Simulation summary

| crystal | space group | theory | C$_{44}$ [GPa] | Poisson's ratio (Voigt–Reuss–Hill average) | longitudinal wave velocity of the polycrystalline aggregate [km/s] | polycrystalline transverse sound velocity [km/s] | Debye temperature (elastic) [K] |
|---|---|---|---|---|---|---|---|
| K$_{2}$Li$_{2}$SSe | P4mm | PET-OMat-S (machine-learned potential) | 14.78 | 0.233 | 4.414 | 2.606 | 300.3 |
| YRuGe3 | I4mm | PET-MAD-S 1.6 (machine-learned potential) | 32.85 | 0.357 | 4.459 | 2.104 | 264.7 |